DFT results

diamond cubic Si in Fd-3m, interstitial Si, charge 0, Cs but nearly C2v symmetry by HSE06 at r²SCAN's lattice (remark: the structure may be metastable in r2SCAN) -> average Si–Si bond length over 2 bonds to the defect Si in a 64-site supercell with one k-point 2.348 Å